Calculated properties

Crystal & System & Method & Remark & Result \\
\hline
bare non-crystalline InGaZnO$_{4}$ & Zn atom (in C2H5Zn; bonded to C, and to 2 O of the surface) of reacted ZnEt2 (split into C2H5Zn (on O) and C2H5 (on In)), coverage 0.86 per nm² & r2SCAN ΔSCF on r2SCAN+rVV10 geometries & not checked against measurements; one small patch, and a learned potential made the glass; other products may be lower & core-level Zn 2p3/2 binding-energy shift (relative to Zn bonded to 2 C in gaseous ZnEt2) -1.20 eV; initial-state part of the Zn 2p3/2 shift (relative to Zn bonded to 2 C in gaseous ZnEt2) -0.09 eV; final-state (screening) part of the Zn 2p3/2 shift (relative to Zn bonded to 2 C in gaseous ZnEt2) -1.11 eV \\
(0001) face of wurtzite-structure ZnO after hydroxylation, carrying 5.6 OH bridges per nm² & surface Zn atom (bonded to 4 O; 1.2 Å below the adsorbate-free surface's top heavy atom; one of 3 alike) beside the adsorbed product of the step O-H* + InMe3 → O-InMe2* + CH4, coverage 0.92 per nm² & r2SCAN ΔSCF on r2SCAN+rVV10 geometries & its lab check passed, but had no case like this; the slab has an unscreened polarization field; the slab's own field lowers the top's lines by roughly 0.2 eV against the substrate's; the product may have lower forms & Zn 2p3/2 binding energy shift relative to the substrate peak 0.59 eV; initial-state contribution to the Zn 2p3/2 core-level shift relative to the substrate peak 0.37 eV \\